Computed values

Q: What does HSE06 ΔSCF on r2SCAN geometries give for a Ga atom (neighbours O at 1.81, 1.83, 1.86 and 1.97 Å; nearest metal Zn at 2.87 Å) in amorphous phase of InGaZnO4 (3 K/ps quench) (defect-free, melt-quenched sample 2) (remark: not checked against measurements; a learned potential made the glass)?
A: The Ga 2p chemical shift in binding energy, referenced to the average of all Ga sites in the defect-free film is -0.14 eV.